Sc2PS (P4/mmm) was studied in DFT-PBEsol (remark: doubtful), where its ΔE_mix vs. Fm-3m ScS and Fm-3m ScP equals -49.63 meV/atom.
Within LAK, Sc4PS3 (#221) (remark: doubtful: it includes the strain energy of another functional's geometry) is found to have a ΔE_mix vs. Fm-3m ScS and Fm-3m ScP of -43.06 meV/atom.